Calculated properties

ordered Sb2Te2.5Se0.5, sheet by HSE06@PBE (remark: doubtful) -> ionization potential 5.1 eV
ordered InTe0.5Se0.375S0.125, sheet by DFT-PBEsol -> ΔH_f -0.3 eV/atom
Ba2ZrSnO6 (P4/mmm, #123) by DFT-PBEsol -> unit-cell edge length a 4.175 Å, unit-cell edge length c 8.279 Å, mass density 6.682 g/cc, ⟨d_NN⟩ 2.243 Å, average distance between Zr and its 6 nearest neighbours 2.087 Å
GeSi5 (100) (Imm2, #44), 7.8 Å film, hydrogen-capped by DFT-HSE06 -> theoretical lowest direct bandgap 1.923 eV